[r2SCAN+D3(BJ)] Sb2N4SeS3 in Cm, monoclinic: mass per unit volume = 3.357 g/cm^3, average nearest-neighbour interatomic distance = 2.023 Å, unit-cell edge length a = 19.83 Å, cell length b = 3.722 Å, lattice parameter c = 6.502 Å, conventional unit cell angle β = 101.8 deg
[AM05] Sr2Ni2In3Sn3 intermetallic in C2, monoclinic (remark: doubtful: it includes the strain energy of another functional's geometry): formation enthalpy = -0.4 eV per atom
[r2SCAN] Pb4SSeTe2 in P3m1, trigonal: wavenumber of the lowest-lying optical phonon at the Brillouin zone centre (negative if imaginary) = 24.18 cm⁻¹
[LDA] Ca2AuIn in P4/mmm: formation enthalpy = -0.7 eV per atom
[MACE-MPA-0 (machine-learned potential)] TlCdSbCl6 in P312: formation enthalpy = -1.1 eV per atom
[SCAN] Au4AgIn intermetallic in C2/m, monoclinic, -0.8% [001] uniaxial strain: average DOS within approximately ±0.2 eV of the Fermi level = 0.292 states/eV per atom
[MVS] MgSn2GeO4 in I4mm: mh* (harmonic average over directions) = 1.134 mₑ
[HISS] RuAl5 intermetallic in P-62m, hexagonal: mean atomic volume = 14 Å³ per atom